Within GGA-PBEsol, PdRu₃SiGe₃ (Pm) is found to have a mean distance between the Ru site and its first-shell neighbors of 2.636 angstrom. fcc titanium was studied in r²SCAN, where its elastic stiffness constant C44 equals 65.68 GPa, its polycrystalline Poisson's ratio ν (Hill average) equals 0.340, its aggregate compressional wave velocity VP equals 6.012 km/s, its shear sound speed (polycrystalline) equals 2.958 km/s and its ΘD (elastic) equals 381.5 K. When Ti (P63/mmc) is measured, the Poisson's ratio is 0.32 (commercially pure) and the longitudinal speed of sound is 6070 m/s (298 K). When Ti (phase not stated) is measured, the transverse speed of sound is 3125 m/s (polycrystal, 293 K, isotropic, unbounded solid) and the Debye temperature is 420 K (low temperature limit). Within HSE06@PBE, lithium arsenide (P6/mmm) is found to have a calculated smallest direct gap of 1.787 eV. Within PBE0, wurtzite aluminum nitride is found to have a calculated band gap of 6.3 eV. When AlN (P63mc) is measured, the band gap is 6.23 eV (300 K). Within rSCAN, TiWN₂ (P4/mmm) is found to have a DOS near EF (about ±0.2 eV) of 0.546 states/eV per atom and an average band velocity magnitude at EF of 6.294 10⁵ m/s. Mg4SSe3 (Pm) was studied in r²SCAN, where its calculated smallest direct gap equals 3.504 eV. InGa₃N₃Sb (P3m1) (+2% biaxial strain parallel to (0001), zero out-of-plane strain) was studied in DFT-LDA, where its calculated band gap equals 0.0 eV. Zn₆S₃SeTe₂ (P3m1) was studied in PET-OMat-S (machine-learned potential), where its softest optical mode frequency at q = 0 (negative if unstable) equals 30.28 cm-1. Na3YBr6 (Fm-3m) (at 6 GPa) was studied in GGA-PBEsol, where its calculated band gap equals 3.1 eV. Within r²SCAN, SrPbSnTiO₆ (I4̄) is found to have a hole effective mass (harmonic mean over directions) of 1.281 mₑ. SrAg₄AsSb (R3m) (ε_[0001] = -0.8%, uniaxial) was studied in PET-OMAD-S (machine-learned potential), where its average volume per atom equals 21 Å³ per atom. Within rigid-ion Morse (force field), Ge3SiO8 (C2/m) (-2.4% uniaxial strain along [001]) is found to have an average volume per atom of 9 Å³ per atom. Within HSE06@PBE, BC₂N (Pmm2) (ε_[010] = +3%, uniaxial) is found to have a calculated band gap of 2.7 eV. In experiments on unstrained BC2N (phase not stated), the band gap is 2.1 eV (indirect, high-resolution EELS). Pb₂SnTiO₆ (P4/mmm) (at 2 gigapascals) was studied in GGA-PBEsol, where its relative volume variation equals -1.102 %. Within PBE0, AgBiV₄O₁₂ (P1̄) (at 5 gigapascals) is found to have a calculated smallest direct gap of 2.558 eV. Within MACE-MPA-0 (machine-learned potential), Ru₅Ga₃ (Cmmm) (remark: without LO-TO splitting) is found to have a highest-frequency Γ mode without LO–TO splitting of 214 cm-1.